tetragonal double perovskite Cs2AgAuCl6, +2.4% uniaxial strain along [001] | optB88-vdW | conduction-band effective mass: 0.32 m0